rhombohedral TaCu(11-20) surface (space group R-3m), 8.3 Å thin film
functional: DFT-PBEsol
remark: doubtful
DOS within ~0.2 eV of EF: 0.865 states/eV per atom

orthorhombic PdNiSi2 (space group Pmn21)
functional: DFT-PBEsol
bulk modulus: 176 GPa